Calculated properties

Formula  Symmetry  measured  Theory  Formation energy per atom [eV atom⁻¹]
cubic zinc phosphide  Ia3̄, No. 206  Zn3P2 (P42/nmc): formation enthalpy -38 kcal/mol (298 K)  r2SCAN  -0.25
orthorhombic F1 Ho1 Se1  Pnma, No. 62  -  r2SCAN  -3.22
CsCrI3  Pbcn  -  r²SCAN+U+rVV10  -1.08
Dy5Ge3B  P63/mcm  -  r2SCAN  -0.76
triclinic I2 Nb1 S2  P1̄, No. 2  -  r²SCAN+rVV10  -0.78
hexagonal Ge1 Mg2 Rh1  P6₃/mmc, No. 194  -  r2SCAN  -0.52
orthorhombic Mg1 Pd2 Sr2 Zn1  Ibam, No. 72  -  r2SCAN  -0.52
CsBBr4  Cmcm  -  r²SCAN+rVV10  -1.06
Fr2BeSe2  C2/m  -  r²SCAN+rVV10  -1.15
tetragonal Al1 B4 Nb5 Ru10  P4/m, No. 83  -  r2SCAN  -0.58
monoclinic vanadium(V) oxyfluoride  Pm, No. 6  -  r²SCAN+rVV10  -2.87
triclinic C₁₃H₁₉ClINO  P1̄, No. 2  -  r²SCAN+rVV10  -0.19
tetragonal As3 In1 La2 Ni4  P4̄m2, No. 115  -  r2SCAN  -0.80
orthorhombic Cl8 K1 Np1 Sr2  Pmmm, No. 47  -  r²SCAN+rVV10  -2.66
orthorhombic Fe4 Si4 Zr3  Immm, No. 71  -  r2SCAN  -0.62
tetragonal Fe4 Pd5 Pt4  I4/m, No. 87  -  r2SCAN  -0.23
tetragonal Sc5 Se4 Zn1  I4/m, No. 87  -  r2SCAN  -1.53
rhombohedral Hf1 Np3 Rb4 S8  R3̄m, No. 166  -  r²SCAN+rVV10  -1.85
triclinic C₁₃H₁₂Cl₂FeN₃O₃  P1̄, No. 2  -  r²SCAN+rVV10  -0.30
CoAsP  P21  -  r2SCAN  -0.38
orthorhombic In5 Rh6 Ti1  Cmmm, No. 65  -  r2SCAN  -0.60
Cs2HgCdBr6  P21/c  -  r²SCAN+rVV10  -1.32
CaScMgPt2  I-4m2  -  r2SCAN  -0.98
tetragonal Rh4 Ti1 Zn2 Zr1  P4/mmm, No. 123  -  r2SCAN  -0.84
Re2O5(SO4)2  Pbcm  -  r²SCAN+rVV10  -1.48
cubic Ba3 Rh4 Sn4  I4̄3m, No. 217  -  r2SCAN  -0.67
orthorhombic Ag1 Pd4 V1  Pmmm, No. 47  -  r2SCAN  -0.18
hexagonal Al5 Ta1  P6₃22, No. 182  -  r2SCAN  -0.18
YbPdSb  F-43m  -  r2SCAN  -1.04
tetragonal Fe1 Pt12 Rh3  P4/mmm, No. 123  -  r2SCAN  -0.09
monoclinic C₁₀H₁₆CoN₂O₄S₄  P2₁/c, No. 14  -  r²SCAN+rVV10  -0.20
Ti3Ir2Pt  P4/mmm  -  r2SCAN  -0.95